DFT results

Ge4TeSe3 in Pmn21, (110) surface / r²SCAN+rVV10 / surface energy σ: 0.3 J m-2
(221)-oriented Ca₄Ga₆O₁₄ surface in Cmc2₁ / r2SCAN / surface energy σ: 1.2 J m-2
(101̄0)-oriented CTi surface in P6₃/mmc / r2SCAN / surface energy σ: 2.3 J m-2; vs experiment: CTi (Fm-3m): mean surface energy 1.19 J/m² (face)
(114)-oriented Nb₂Ni₉Ta surface in I4/mmm, no spin / r2SCAN / surface energy σ: 2.7 J m-2
(101)-oriented BMoNi surface in Pnma, no spin / r2SCAN / surface energy σ: 3.3 J m-2
(001)-oriented BNTi₃ surface in P2₁/m / r2SCAN / surface energy σ: 2.9 J m-2
TiV2Tc2 in I4/mmm, (102) surface / r2SCAN / surface energy σ: 3.2 J m-2
(213̄0)-oriented GeNi₂ surface in P6₃/mmc, no spin / r2SCAN / surface energy σ: 1.6 J m-2